DFT results

Crystal & Case & Theory & Remark & ⁶⁷Zn NQCC (C_Q) [MHz] & Electric field gradient asymmetry parameter \\
\hline
amorphous InGaZnO4 & Zn atom (bonded to 4 O; 2.99 Å from the defect) at an O vacancy holding one H (charge +1; as H on metal; the missing O was bonded to 2 In, 1 Ga and 1 Zn; nearest metals Ga at 1.7 Å, In at 2.4 Å, Zn at 2.6 Å, In at 2.8 Å and Zn at 3.2 Å) & r²SCAN & such values missed their lab check; a learned potential made the glass & 17.6 & 0.63 \\